Simulation summary

hybrid DFT (HSE06) run on V_O–H complex near the a-HfO2/a-SiO2 interface, 5.5 Å from interface 1 on the amorphous HfO2 side (remark: one site in one model; the passivant doesn't stay bonded at the defect; this method missed its lab check) finished: E(+3/+1) − EV, with EV of amorphous HfO2 = 2.94 eV
PBEsol ΔSCF on r2SCAN+rVV10 geometries run on HfO2 (amorphous, 6.7 surface OH per nm²), C atom (in C7H12HfNO; bonded to 3 H and N; one of 2 alike) of the adsorbed product of the step O-Hf(C5H5)(NMe2)2* + H2O → O-Hf(C5H5)(NMe2)(OH)* + HNMe2 (earlier: HfCp(NMe2)3 binds at O-H and loses NMe2 as HNMe2), surface coverage 0.84 nm⁻² (remark: its lab check passed, but had no case like this; one small patch, and a learned potential made the glass; the product may have lower forms) finished: C 1s core ionization energy (relative to the vacuum level of the surface with no adsorbate, calibrated using one experimental peak) = 290.04 eV
r2SCAN+rVV10 run on amorphous InGaZnO4 with 6.9 OH per nm², band of the skeletal bend at Al bonded to two Cl and two O (mixed with the In-O stretch of OH bonded to Al and In; one mode per cell) at the reacting site before the step O-H* + O-AlCl2* → (O)2AlCl* + HCl (earlier: AlCl3 monomer binds at O-H and loses Cl as HCl), 1.2 nm² cell (remark: not checked against measurements; one small patch, and a learned potential made the glass; other bonds also changed, which the equation doesn't show; less sure, as it couples to atoms that were held) finished: IR intensity per cell with the field normal to the surface = 40 km/mol
r2SCAN+rVV10 run on a rearranged form of bare C54-TiSi2(001), after adsorbing 15.3 N per nm², 1.57 nm² cell (remark: a rebuilt layer, which a real surface needn't reach) finished: number of back bonds broken in the simulation cell = 54
HSE06//r2SCAN+rVV10 run on Br-adsorbed InP(110) (θ = 16.3 Br/nm², initially adsorbate-free surface), reaction 1/2 Br2(g) → Br(surface), 1.47 nm² supercell (remark: r2SCAN+rVV10 missed its lab check on metals; a lower structure may exist; a rebuilt layer, which a real surface needn't reach) finished: average ΔE of reaction over the coverage range from zero to the present coverage = -1.01 eV, average ΔE of reaction over the coverage range from 12.2 per nm² to the present coverage = -0.55 eV
ωB97M-V with measured sublimation enthalpies and rev-vdW-DF2's formation energy of the solid run on reaction MoH2Cp2(g) + 2 SiH3N(CH3)2(g) → MoSi2(s) + 2 CpH(g) + 2 CH3NCH2(g) + 4 H2(g) (remark: this method missed its lab check) finished: enthalpy of reaction at 298 K = 0.75 eV
HSE06 on r2SCAN geometries run on amorphous GaZnO_x (Ga/Zn = 1/1), O atom (bonded to 1 Ga and 2 Zn at 1.84 to 1.96 Å) (the lower in coupling of 2 such), defect-free, melt-quenched sample 5 (remark: such values missed their lab check; a learned potential made the glass) finished: ¹⁷O quadrupolar coupling constant C_Q = 5.03 MHz
r2SCAN+rVV10//rev-vdW-DF2 run on reaction Co(tmeda)Cl2* → Co(tmeda)Cl* + Cl* on Co/Si-terminated CoSi(100) precovered with 2.6 N(CH3)2 per nm², 1.56 nm² cell, tmeda: tetramethylethylenediamine (remark: the same calculation in rev-vdW-DF2 missed its lab check on clean surfaces' barriers; the energy of spin polarization is rev-vdW-DF2's; an adsorbed state may be short-lived; no saddle was found on the path; the slab's lower magnetic state isn't used) finished: energy of the highest point on the proposed path relative to the adsorbed reactant = 0.37 eV